Computed values

Compound; Space group; Case; Theory; Result
Ba2TiTaO6; P4/mmm; +2.4% biaxial strain in the (100) plane; DFT-PBE; average DOS within approximately ±0.2 eV of the Fermi level 0.236 states/eV per atom
Hf₄TaC₅; I4/mmm; -; DFT-PBE; average DOS within approximately ±0.2 eV of the Fermi level 0.176 states/eV per atom
BaSi₂; P6/mmm; -; DFT-PBEsol; average DOS within approximately ±0.2 eV of the Fermi level 0.566 states/eV per atom
WReSe₂Te₂; P6̄m2; -; rev-vdW-DF2; average DOS within approximately ±0.2 eV of the Fermi level 0.503 states/eV per atom
Ti₂SiGe; Pmmm; +3% biaxial strain in the (001) plane; PBEsol+SOC; "average DOS within approximately ±0.2 eV of the Fermi level 0.569 states/eV per atom; mean carrier speed at the Fermi energy 4.295 10⁵ m/s"
TaMoC2; R-3m; at 9 GPa; DFT-PBEsol; "average DOS within approximately ±0.2 eV of the Fermi level 0.435 states/eV per atom; mean carrier speed at the Fermi energy 5.911 10⁵ m/s"
Ti3MoRuCo; P4mm; -1% biaxial strain in the (001) plane; DFT-PBE; "average DOS within approximately ±0.2 eV of the Fermi level 0.754 states/eV per atom; spin polarization ratio near the Fermi energy -7.21 %; maximum site-projected spin moment 0.505 μ_B; energy relative to the unstrained structure 3.733 meV/atom; average in-plane stress (σ_xx + σ_yy)/2 (tensile > 0) -3.786 GPa"
Al₃RhN; Pm3̄m; on the lattice of Fe3RhN; DFT (r2SCAN); average DOS within approximately ±0.2 eV of the Fermi level 0.253 states/eV per atom